| crystal | symmetry | case | method | result |
|---|---|---|---|---|
| NbRhCo4 | F-43m | - | PBEsol | density of electronic states g(E) within roughly 0.4 eV on either side of the Fermi level 1.339 states/eV per atom; spin polarization P close to the Fermi level -52.17 %; largest on-site spin moment 1.398 μ_B |
| tetragonal LaSc2Ga2 | I4/mmm | neutral point defect Va_Sc, supercell of 25 atoms | r²SCAN | average outward relaxation of the first-neighbor shell around the defect -0.056 Å; maximum host-atom displacement 0.259 Å |
| rhombohedral Ca3Rh8In | R3m | point defect Pt_Rh (site 2 of 4), 1-in-32 replacement | r²SCAN | unit-cell parameter a 5.265 Å; unit-cell parameter c 25.88 Å; mean dopant–neighbour distance over the 6 closest atoms 2.689 Å; ΔV_atom/V_atom 0.203 % |
| orthorhombic SnGeO4 (001) | Pmmm | d_slab = 9.8 Å | LDA | EA 6.01 eV |